First-principles data

| crystal | symmetry | method | volume [Å³ per atom] |
|---|---|---|---|
| Ga2 Mn5 Si1 | I4/mmm | r²SCAN | 12.8 |